compound  case  functional  remark  result
gas-phase ligand-exchange reaction HfCl₄ + Al(C₂H₅)₃ → Hf(C₂H₅)Cl₃ + Al(C₂H₅)₂Cl  -  ωB97M-V//ωB97X-D3(BJ)  not checked against measurements  ΔH_r(T = 298 K) 6.6 kJ mol⁻¹; reaction Gibbs free energy (T = 100 °C, p = 1 bar) -2.5 kJ mol⁻¹; reaction Gibbs free energy (T = 200 °C, p = 1 bar) -5.0 kJ mol⁻¹; reaction Gibbs free energy (T = 300 °C, p = 1 bar) -7.4 kJ mol⁻¹; reaction Gibbs free energy (T = 400 °C, p = 1 bar) -9.9 kJ mol⁻¹
gas-phase reaction MoOF4 + cyclo[NHSiH2NHSiH2] → Mo(cyclo[NSiH2NHSiH2])(OH)F4  second reactant: a molecular model of a silazane ring of two Si; surface modeled: silicon nitride  PW6B95-D3(BJ)//ωB97X-D3(BJ) (ωB97X-V for some structures)  not checked against measurements; a structure keeps a stray imaginary mode  ΔH_r(T = 298 K) 27.0 kJ mol⁻¹